Formula & Theory & Remark & Static relative permittivity \\
\hline
a-Sn$_{0.45}$Ga$_{0.28}$Si$_{0.2}$Hf$_{0.07}$O$_x$ & r²SCAN & a learned potential made the glass & 12.174 \\
amorphous Si73Mg15Y12 oxide & r²SCAN & a learned potential made the glass & 6.141 \\